LT-PtTiGe, nickel at the titanium position (NiTi), 1 in every 8 substituted
functional: BEEF-vdW
remark: doubtful: the moment doesn't fit the electron count, so bands are partly filled on this k-mesh
total spin moment m_s of the cell: 1.818 μB
largest atomic spin magnetic moment: 0.900 μB